Within DFT-LDA, W incorporated on the Co sublattice (W_Co) in hexagonal Co3Si (P6_3/mmc, hexagonal) (1 in 18) (remark: doubtful: it includes the strain energy of another functional's geometry) is found to have a substitution energy of 0.63 eV.
Within DFT-LDA, the (100) tetragonal TaGeSb surface (P4/nmm, tetragonal) (5.6 Å film) is found to have a work function Φ of 4.84 eV.
Si incorporated on the C sublattice (Si_C) in tetragonal TiTaC2 (I4_1/amd, tetragonal) (1 in 16) was studied in r2SCAN-L (remark: doubtful: it includes the strain energy of another functional's geometry), where its substitution energy equals 3.85 eV.
Rb2K2Ag2AsP (Pm) was studied in DFT (PBEsol), where its average volume per atom equals 29.7 A^3/atom.
Within r2SCAN meta-GGA, the (110) L10 VPt surface (5.7 Å film) is found to have a DOS within ~0.2 eV of E_F of 1.041 states/eV per atom.
the (110) tetragonal TaMo2 surface (P4/mmm, tetragonal) (9.0 Å film) was studied in HISS, where its work function Φ equals 4.67 eV.
Within r2SCAN meta-GGA, monoclinic Mo2Ge3 (C2/m, monoclinic) is found to have a DOS within ~0.4 eV of E_F of 0.521 states/eV per atom.
Within r2SCAN+SOC, the (001) monoclinic TaW2Mo8 surface (C2/m, monoclinic) (5.9 Å film) is found to have a DOS within ~0.2 eV of E_F of 0.956 states/eV per atom.
Within r2SCAN meta-GGA, Ga incorporated on the Pt sublattice (Ga_Pt) (next to 8 Cu and 4 Mo) in tetragonal Mo3Pt2Cu3 (P-4m2, tetragonal) (1 in 8) is found to have a DOS within ~0.4 eV of E_F of 0.574 states/eV per atom.
The (10-10) surface of Zr6GeSb2 (P-62m) (6.5 Å film) was studied in r2SCAN meta-GGA, where its work function Φ equals 3.73 eV.
Within OFR2, rhombohedral YTaN2 (R-3m, rhombohedral) is found to have a DOS within ~0.4 eV of E_F of 0.333 states/eV per atom.
Within HSE06 hybrid DFT, Ge substituting for C in Ti4C2PSe (P-6m2) (1 in 8) is found to have a DOS within ~0.4 eV of E_F of 0.316 states/eV per atom.